## hydrogen adatom on the clean GaSb (110) surface, coverage of 0.63 × 10¹⁴ cm⁻²
rev-vdW-DF2//r²SCAN+rVV10 results
remark: the same calculation in r2SCAN+rVV10 missed its lab check; a self-trapped state could be lower; the gap nearly closes, so it's sensitive to the cell and method
energy of adsorption, negative when adsorption is favorable: -1.98 eV
E_ad referenced to 0.5 H2: 0.45 eV

## clean GaN(0001)-2×2 with Ga adatoms, band of the wag of H bonded to two Ga (one mode per cell) at the reacting site after the step H2O(g) → OH* + H* (at an adatom and the nearest rest atom (bare Ga and bare Ga)), 1.0 nm² surface cell
r²SCAN+rVV10 results
remark: the product may have lower forms
vibrational frequency in the harmonic approximation: 603 cm-1
harmonic vibrational frequency upon H-to-D isotopic substitution: 427 cm-1

## gas-phase dissociative ionization e⁻ + ScMe3 → ScMe2 + CH3⁺ + 2 e⁻
ωB97M-V//ωB97X-D3(BJ) results
remark: not checked against measurements
thermodynamic threshold energy at 0 K: 12.66 eV

## Mo (110), bare, reaction EtOH → OEt* + H* (by O-H scission; EtOH = ethanol), surface cell area 1.12 nm²
r²SCAN+rVV10 results
transition-state Bader charge of the reacting O atom: -1.16 e
transition-state Bader charge of the reacting H atom: 0.21 e

## unsupported (101) nanosheet comprising 8 cationic layers of orthorhombic Pca21-HfO2, polar axis [001], positive face: F⁻ added, negative face: O → F, 2 each per 36 Å²
one-shot HSE06 on r²SCAN+rVV10 orbitals and geometries results
remark: not checked against measurements; it may have no barrier to the lower form; only metastable; the k-mesh can miss a band edge
ionization energy I at the face with positive polarization charge: 7.81 eV
IP (P⁻ surface): 7.34 eV
electron affinity (EA) on the face with positive polarisation charge: 3.05 eV
EA (negative polar face): 2.58 eV
computed bandgap energy (counting any surface states): 4.76 eV

## Ru (0001), bare, reaction Hf(NMe2)4 → C8H23HfN4* + H* (by C-H scission; Hf(NMe2)4 = tetrakis(dimethylamido)hafnium) at a full inhibitor layer of C6H6 (bound by C6H6 → C6H6*; 2.5 per nm²), less one molecule per cell,, surface cell area 1.57 nm²
r²SCAN+rVV10 results
remark: not checked against measurements; no path to this product was searched; the inhibitors move aside, over an unknown barrier
adsorbed-product state energy with respect to the isolated reactants: -1.65 eV

## CH2 on unpassivated, bare Co(0001), not dissociated, surface concentration 1.19E14 cm-2
r²SCAN+rVV10 results
remark: this method missed its lab check
energy of adsorption, negative when adsorption is favorable: -3.97 eV

## amorphous indium gallium zinc oxide with an atomic ratio of In:Ga:Zn = 2:1:1, O atom (bonded to 2 Ga and 1 Zn; 2.68 Å from the defect) at interstitial H (charge +1; as a hydroxyl; nearest metals Ga at 2.4 Å, In at 2.5 Å, Zn at 2.6 Å, In at 2.6 Å and Zn at 3.0 Å)
LAK on r²SCAN geometries results
remark: such values missed their lab check; a learned potential made the glass; the sign means little, as η is near 1
¹⁷O C_Q: -4.46 MHz

## wurtzite aluminum nitride (P63mc, no. 186), Sn substitutional on Al (Sn_Al), spin-polarized, total moment 0 μB at charge state +1 and 1 μB at charge state 0
DD-r²SCAN results
remark: one charge is never the lowest (negative U)
offset ΔQ of the potential energy curve minima for charge states +1 and 0: 2.50 amu^½ Å
largest single-atom relaxation between charge states +1 and 0: 0.18 angstrom

## B in place of one Rh atom 2.2 Å below the stepped Rh(211) surface, B relaxes off the site
rev-vdW-DF2 results
remark: this method missed its lab check on pure metals
formation energy of substitutional B at the Rh site relative to BH3(g) − 3/2 H2(g) and Rh(s): -0.63 eV
segregation energy E_seg with respect to the same type of site at a depth of 4.5 Å (negative if this site is favoured): -0.78 eV

## hydroxylated monoclinic ZrO2(-111), with 4.5 bridging OH per nm², ethanol adsorbed, 1.33 nm² cell
ωB97M-V//r²SCAN+rVV10 results
remark: not checked against measurements; includes a rearrangement of the surface
molecular E_ads, negative for exothermic adsorption: -1.35 eV

## otherwise H-saturated Si(110), reaction Ge2H6(g) → GeH3* + GeH3* (dissociative adsorption) at two bonded surface atoms (bare Si and bare Si), 1.25 nm² supercell
rev-vdW-DF2//r²SCAN+rVV10 results
remark: r2SCAN+rVV10 missed its lab check on barriers; other bonds change too; the product isn't quite the equation's
E_a,rev: 0.98 eV

## gas-phase silylation Ru(acac)2(CO)2 + SiH4 → Ru(SiH3)(acac)(CO)2 + Hacac, Hacac: acetylacetone (enol), acac: acetylacetonate
r²SCAN-D4//ωB97X-D3(BJ) results
remark: not checked against measurements; part of the path wasn't followed, so the barrier may be higher
activation enthalpy at 298 K relative to the separated reactants on the singlet surface: 80.4 kJ mol⁻¹

## Y-doped tetragonal (P42/nmc) HfO2 with Y on 12.5% of cation sites and compensating vacancies on 3.12% of O sites, zero stress, one Hf28Y4O62 special quasirandom structure (SQS)
r²SCAN+rVV10 results
remark: the tetragonal cell is distorted, and is tetragonal only on average
shortest axis of the pseudocubic unit cell: 5.102 angstrom
median of the three pseudocubic lattice parameters: 5.105 angstrom
max(a_pc, b_pc, c_pc): 5.125 angstrom

## cubic boron nitride, H at an interstitial site adjacent to a C substitutional on N (H_i–C_N), lowest-energy structure taken separately for each charge
HSE06 results
remark: the pair may not be bound; not checked against measurements
lowest principal value of the force dipole tensor at defect charge q = -2, Fermi level at the top of the valence band (positive when it dilates the crystal): 15.7 eV
intermediate principal component of the defect elastic dipole in charge state -2, Fermi energy at the valence-band maximum, positive for a defect that expands the host: 16.8 eV
highest elastic dipole principal value for the defect with charge -2, Fermi level at the top of the valence band (expansion positive): 21.6 eV

## AlN (wurtzite), Li content 12.5% and Hf content 25% of cation sites, zero stress, one Al30Hf12Li6N48 special quasirandom structure (SQS)
PBEsol results
remark: the same calculation in r2SCAN+rVV10 missed its lab check
square of the thickness-mode electromechanical coupling factor k_t: 36.1 %